DD-RSH-CAM predicts that ScBiSb$_{2}$Se$_{2}$Te$_{4}$ in Pm (under biaxial strain of +1% in the (010) plane) has a computed band gap of 0.9 eV.
GW (G₀W₀@PBE) predicts that tetragonal zircon BiVO$_{4}$ in I4$_{1}$/amd has a computed band gap of 4.1 eV.